- SiO₂/4H-SiC(112̄0) interface, Si atom (bonded to 2 O at 1.76 to 1.79 Å, 1 C at 1.81 Å and 1 Si at 2.31 Å; 2.6 Å from the defect's centre; 0.8 Å into the amorphous SiO2 from the interface) at Si on C's site (charge +2; 0.3 Å into the 4H-SiC from the interface) in a stack: PBEsol ΔSCF on HSE06 geometries (remark: atoms' shifts narrowly missed their lab check; one small model of the interface; includes a wider rearrangement of the stack; atoms move off their sites; the frozen core made Si's shifts 12% too large in test molecules; includes this model's interface dipole) final-state shift ΔE_final(Si 2p) vs. the mean line inside defect-free 4H-SiC 0.32 eV